Simulation summary

- Ni4BaSb6 [C2/c, no. 15]: GGA-PBE ΔEf -0.29 eV atom⁻¹
- Ni3Pt3FeMn [P4mm, no. 99]: r²SCAN (remark: doubtful: it includes the strain energy of another functional's geometry) ΔEf -0.28 eV atom⁻¹
- In5GaAl2N6Sb2 [Pm]: GGA-PBEsol ΔEf -0.31 eV atom⁻¹
- CuCaP [P63/mmc, no. 194]: GGA-PBEsol ΔEf -0.90 eV atom⁻¹
- SnGe3O8 [C2/m, no. 12]: GGA-PBE ΔEf -1.59 eV atom⁻¹
- Zr2CaBaO6 [Amm2, no. 38]: LDA (remark: doubtful: it includes the strain energy of another functional's geometry) ΔEf -3.61 eV atom⁻¹
- BiAgCa2O4 [Pmc21, no. 26]: GGA-PBEsol ΔEf -1.77 eV atom⁻¹
- NbMoTe4 [P-6m2, no. 187]: PET-OMat-S (machine-learned potential) (remark: doubtful: it includes the strain energy of another functional's geometry) ΔEf -0.35 eV atom⁻¹
- GaAuBa2O4 [P4/mmm, no. 123]: PBE+D4 (remark: doubtful: it includes the strain energy of another functional's geometry) ΔEf -1.67 eV atom⁻¹
- Sn15C [Amm2, no. 38]: GGA-PBEsol (remark: doubtful: it includes the strain energy of another functional's geometry) ΔEf 0.21 eV atom⁻¹
- BiSb3Te6 [R3m, no. 160]: SevenNet-l3i5+D3(BJ) (machine-learned potential) ΔEf -0.17 eV atom⁻¹
- VNiS4 [P-6m2, no. 187]: PBE+D3(BJ) ΔEf -0.57 eV atom⁻¹
- NiGe [P213, no. 198]: RPBE (remark: doubtful: it includes the strain energy of another functional's geometry) ΔEf -0.11 eV atom⁻¹
- TiMoS4 [Pm]: LDA (remark: doubtful: it includes the strain energy of another functional's geometry) ΔEf -1.15 eV atom⁻¹
- TiSnO2Se [Pmm2, no. 25]: LDA ΔEf -1.79 eV atom⁻¹
- Mn2SeTe [P3m1]: GGA-PBE (remark: not the ground state) ΔEf -0.20 eV atom⁻¹
- ZnMnSe2 [Cm, no. 8]: MACE-MPA-0 (machine-learned potential) ΔEf -0.57 eV atom⁻¹
- Cr4InAuTe8 [F-43m, no. 216]: GGA-PBEsol ΔEf -0.14 eV atom⁻¹
- AsNbO4 [P-1]: MACE-MPA-0+D3(BJ) (machine-learned potential) ΔEf -2.14 eV atom⁻¹
- SrBaO2 [Imma, no. 74], ordered variant in P-1: GGA-PBEsol ΔEf -2.65 eV atom⁻¹
- PdBaS2 [Imma, no. 74]: SevenNet-0 (machine-learned potential) ΔEf -1.04 eV atom⁻¹
- Ga2PSb [P-4m2, no. 115]: PET-OMat-S (machine-learned potential) ΔEf -0.21 eV atom⁻¹
- Co2Ag [P-3m1, no. 164]: GGA-PBE ΔEf 0.28 eV atom⁻¹
- Sr6N2BiSb [Fm-3m, no. 225]: PET-OMAD-S (machine-learned potential) ΔEf -0.98 eV atom⁻¹
- CuAu-I GaAlAs2: PBEsol+D3 (remark: doubtful: it includes the strain energy of another functional's geometry) ΔEf -0.39 eV atom⁻¹
- BiZn2CaSb [Pmmm, no. 47]: PET-OMAD-S (machine-learned potential) ΔEf -0.04 eV atom⁻¹
- Mn2LuCaO6 [Pmc21, no. 26]: PBE+U ΔEf -2.81 eV atom⁻¹
- CrSe2, freestanding sheet: GGA-PBEsol (remark: not the ground state) ΔEf -0.39 eV atom⁻¹
- RuPd2NiSi2 [P3m1]: PET-OMat-S (machine-learned potential) ΔEf -0.41 eV atom⁻¹
- PbC2SiO8 [P3m1]: GGA-PBEsol ΔEf -0.77 eV atom⁻¹
- In2GaSb2As [Imm2]: GGA-PBEsol ΔEf -0.11 eV atom⁻¹
- PbSi2N4 [I-42d, no. 122]: GGA-PBEsol (remark: doubtful: it includes the strain energy of another functional's geometry) ΔEf -0.49 eV atom⁻¹